At the r2SCAN+rVV10 level, C₁₃H₁₀N₄ (Cc, No. 9) shows an effective mass of holes in the c direction of 1.0 m₀ and a mh* (∥ a) of 4.3 m₀. According to r²SCAN, KOCN (R3m, No. 160) has an effective mass of holes in the a–b plane of 5.8 m₀ and an effective mass of holes in the c direction of 3.2 m₀. At the r2SCAN+U level, CsMnF₄·2H₂O (C2/c, No. 15) shows a hole eff. mass (13° from ab-plane normal) of 10 m₀, a hole eff. mass (13° from a) of 17 m₀ and a hole mass along the b-axis of 31 m₀. At the r2SCAN+rVV10 level, ZrTlS₂Cl (P2₁/m, No. 11) shows a mh* (∥ a) of 0.45 m₀, a hole mass along the b-axis of 0.96 m₀ and an out-of-plane hole effective mass (⊥ ab) of 12 m₀. According to r2SCAN+rVV10, C₁₀H₁₃Br₂N (Fdd2, No. 43) has a mh* (∥ a) of 3.1 m₀, an effective mass of holes in the c direction of 4.0 m₀ and a hole mass along the b-axis of 4.7 m₀. At the r²SCAN level, K₃LiSe₂O₈ (P-3m1, No. 164) shows an effective mass of holes in the a–b plane of 5.4 m₀ and an effective mass of holes in the c direction of 6.8 m₀. According to r²SCAN, the rubidium indium oxide RbInO₂ (R-3m, No. 166) has an effective mass of holes in the a–b plane of 2.2 m₀ and an effective mass of holes in the c direction of 3.1 m₀. At the r²SCAN level, the rubidium chromium uranium oxide Rb₂Cr₂UO₁₀ (P-1, No. 2) shows an effective mass of holes at 17° to the c-axis of 43 m₀. According to r²SCAN, the lithium neptunium selenide Li₃NpSe₄ (P2/c, No. 13) has a hole mass along the b-axis of 1.4 m₀, an effective mass of holes at 3° to the c-axis of 1.8 m₀ and a m* of holes at 3° from the normal to (100) of 14 m₀. According to r2SCAN+U, Li₃Fe₂P₃O₁₂ (R-3, No. 148) has an effective mass of holes in the a–b plane of 10 m₀ and an effective mass of holes in the c direction of 5.1 m₀. At the r²SCAN level, the cesium neptunium plutonium oxide CsNpPuO₆ (C2/m, No. 12) shows a hole eff. mass (2° from a) of 3.8 m₀, a hole mass along the b-axis of 5.0 m₀ and a hole eff. mass (2° from ab-plane normal) of 12 m₀. According to r²SCAN, AuTeO₄ (C2/m, No. 12) has a hole mass along the b-axis of 1.3 m₀, an out-of-plane hole effective mass (⊥ ab) of 2.0 m₀ and a mh* (∥ a) of 5.5 m₀. At the r2SCAN+U level, MgCo2(PO4)2 (P21/c) shows a m* of holes at 22° from the normal to (100) of 23 m₀ and a hole mass along the b-axis of 25 m₀. At the r2SCAN+U+rVV10 level, MnTeCl₆ (C2/m, No. 12) shows an effective mass of holes at an angle of 13° to [10−1] of 1.2 m₀, a hole mass along the b-axis of 6.7 m₀ and an effective mass of holes at an angle of 16° to [101] of 7.6 m₀. According to r2SCAN+rVV10, AgRbBrCl (Cmcm, No. 63) has an effective mass of holes in the c direction of 0.47 m₀, a mh* (∥ a) of 5.5 m₀ and a hole mass along the b-axis of 8.9 m₀. According to r2SCAN+U, Ca2MnTiO6 (P21/c) has a hole eff. mass (5° from a) of 4.6 m₀, a hole mass along the b-axis of 4.8 m₀ and a hole eff. mass (5° from ab-plane normal) of 6.7 m₀. At the r2SCAN+U level, NiGe(BO3)2 (R-3) shows an effective mass of holes in the a–b plane of 1.6 m₀ and an effective mass of holes in the c direction of 6.3 m₀. According to r²SCAN, the copper rhodium tin selenide CuRhSnSe₄ (Imma, No. 74) has a hole mass along the b-axis of 0.76 m₀, a mh* (∥ a) of 1.0 m₀ and an effective mass of holes in the c direction of 1.4 m₀. At the r2SCAN+rVV10 level, the tin bromide SnBr₂ (Pnma, No. 62) shows an effective mass of holes in the c direction of 1.0 m₀, a mh* (∥ a) of 1.4 m₀ and a hole mass along the b-axis of 1.9 m₀. According to r²SCAN, the indium hafnium iridium oxide InHfIrO₆ (P4₂nm, No. 102) has an effective mass of holes in the a–b plane of 9.9 m₀ and an effective mass of holes in the c direction of 1.8 m₀. At the r2SCAN+U+rVV10 level, NaTlMnBr4 (P21/m) shows an effective mass of holes at 2° to the c-axis of 1.1 m₀, a hole mass along the b-axis of 4.4 m₀ and a m* of holes at 2° from the normal to (100) of 12 m₀. At the r2SCAN+U+rVV10 level, C₁₂H₁₈Dy₂N₂NiO₂₀ (P-1, No. 2) shows an effective mass of holes in the c direction of 3.7 m₀. At the r2SCAN+rVV10 level, C₁₂H₉Br₂O₄P (Pc, No. 7) shows a hole mass along the b-axis of 2.1 m₀ and an effective mass of holes at 2° to the c-axis of 11 m₀. According to r²SCAN, LaK₃Sb₂O₆ (P-3m1, No. 164) has an effective mass of holes in the a–b plane of 2.1 m₀ and an effective mass of holes in the c direction of 2.4 m₀.